Calculated properties

According to MACE-MPA-0 (machine-learned potential), WNi8 (I4/mmm) has a formation enthalpy of -0.1 eV per atom. According to r2SCAN, Fe8GaC4 (I4/m) (remark: doubtful: it includes the strain energy of another functional's geometry) has a formation enthalpy of 0.3 eV per atom. According to LAK, Sn2TeSe6 (P-31m) (remark: doubtful: it includes the strain energy of another functional's geometry) has a formation enthalpy of -0.2 eV per atom. At the r2SCAN level, In2B2PSb3 (P-4m2) shows a formation enthalpy of 0.2 eV per atom. According to HSE06, Hf2MoC2N (Imm2) has a formation enthalpy of -0.9 eV per atom. At the MACE-MPA-0 (machine-learned potential) level, Ba3La6CoCu2 (P-31m) (P-31m order with 33% unlike pairs) shows a formation enthalpy of 0.0 eV per atom. According to mBEEF, SnZnSe2 (P3m1) (remark: doubtful: it includes the strain energy of another functional's geometry) has a formation enthalpy of -0.4 eV per atom. According to r2SCAN, V3NiGe2Si2 (Pmm2) has a formation enthalpy of -0.2 eV per atom. At the MACE-MPA-0 (machine-learned potential) level, In5N3P2 (R3m) shows a formation enthalpy of 0.1 eV per atom. According to LDA, ordered Si0.5Sn0.5 (I-4m2) has a formation enthalpy of 0.4 eV per atom. At the PBEsol level, La10Ag8ZnPt (I4/mmm) shows a formation enthalpy of -0.3 eV per atom. According to PBEsol, URh2Si2 (P4/nmm) has a formation enthalpy of -0.8 eV per atom. At the N12 level, Zr4RhMn (I422) shows a formation enthalpy of -0.3 eV per atom. At the HSE06 level, TlSr2BiO5 (Immm) shows a formation enthalpy of -1.7 eV per atom. At the PBEsol level, ScCoZn (Imma) shows a formation enthalpy of -0.3 eV per atom. According to optB88-vdW, HfMo2N2 (Immm) has a formation enthalpy of -0.9 eV per atom.